Calculated properties

r²SCAN+rVV10 gives the band of the bend of RhH bonded to 9 Rh and Si (mixed with the Si-Cl stretch of Cl bonded to Rh and Si; one mode per cell) at the reacting site before the step SiH2Cl* → SiH2* + Cl* (earlier: SiH2Cl2 dissociates at its bond to Cl) on bare Rh(111) surface (1.0 nm² cell) (remark: not checked against measurements) an infrared intensity (per cell, field normal to the surface) of 0.2 km/mol.